First-principles data

InLaPt2Al2 (P-3m1) by DFT (PBEsol) → bulk modulus 110 GPa
SrCaRu4P4 (Cmmm) by DFT-LDA → bulk modulus 109 GPa